Simulation summary

## Sn2Th3N2 [No. 12], neutral N vacancy (V_N)
r2SCAN results
total magnetic moment change ΔM upon vacancy formation: 0.00 μ_B

## Al3GaCdSb4Se [No. 160], neutral Se vacancy (V_Se)
r2SCAN+rVV10 results
total magnetic moment change ΔM upon vacancy formation: 0.00 μ_B

## Ru2TmGe2 [No. 139], neutral Ru vacancy (V_Ru)
r2SCAN results
remark: 4f moments left out
total magnetic moment change ΔM upon vacancy formation: 0.00 μ_B

## Al6Ge5 [R-3c], neutral Al vacancy
r2SCAN+rVV10 results
total magnetic moment change ΔM upon vacancy formation: 0.00 μ_B